First-principles data

HSE run on aluminum nitride (AlN), nearest-neighbor S(N)–Li(Al) pair finished: μ_spin(q = +1) = 2 Bohr magnetons, μ_spin(q = 0) = 1 Bohr magnetons, μ_spin(q = -1) = 0 Bohr magnetons